First-principles data

Calculations on a complex of aluminum replacing gallium and iron replacing gallium in beta-gallium(III) oxide (C2/m) (charge 0, spin 5/2, on the Ga site with 6 O at a mean 2.00 Å and the Ga site with 6 O at a mean 2.00 Å, about C1 symmetry, nucleus: Al with 6 O at 1.89 to 2.00 Å, part of the defect, 3.03 Å from the atom with the most spin) with r2SCAN on HSE06 geometries yield a ²⁷Al C<sub>Q</sub> of 2.15 MHz and a Voronoi atomic spin population ρ of 0.003 electrons.
With HSE06, we obtain for H_i in a-Sn-Zn-O (Sn:Zn = 1:1) (realization no. 6 of the 155-atom cell) (remark: a learned potential made the glass; not checked against measurements; the RPA puts such levels lower in energy) a (+1/-1) transition level below the conduction band minimum (most stable site for each charge state, hydride only for charge -1) of -1.11 eV and a thermodynamic (+1/-1) level measured downwards from the conduction band minimum, with the site optimized separately for each charge state of -0.99 eV.
Calculations on HF<sub>2</sub>⁻ attack on the Si-Si bond of Si(NH<sub>2</sub>)<sub>3</sub>-SiH<sub>3</sub> in water (cluster model of silicon-rich silicon nitride) (3 additional explicit water molecules, 1 M etchant, associative mechanism) with ωB97M-V/C-PCM//B3LYP-D4 (remark: this method missed its lab check) yield a relative free energy ΔG of the bond-cleaved intermediate Int3 bearing a new group on the centre at 25 °C (separated reactants taken as zero) of -33.4 kJ/mol, a TS4 Gibbs energy ΔG referenced to the separate reactants at 25 °C (transfer of hydrogen) of -6.8 kJ/mol and a Gibbs free energy change from the separated reactants to the product complex at 25 °C of -117.8 kJ/mol.
Calculations on the reaction Si-Si + H2S → Si-SH + H-Si of one molecule with one Si-Si bond in a-Si:H with 10 at.% H (H<sub>12</sub>Si<sub>108</sub> model) (one typical bond, r = 2.36 Å, CN = 4 for the attacked Si and 4 for the leaving Si, all neighbors Si, leaving-atom angles to the bond 88°/102°/111°) with transition-state theory on r2SCAN+rVV10 (remark: not checked against measurements; a learned potential made the glass; other bonds change too; some cells of the glass have a lower form; no tunnelling or back reaction) yield a base-10 logarithm of the per-bond reaction rate in s⁻¹ under equilibrium with the gas phase (p = 1 bar, T = 400 °C) of -15.9 and a base-10 logarithm of the per-bond reaction rate in s⁻¹ under equilibrium with the gas phase (p = 1 bar, T = 900 °C) of -6.8.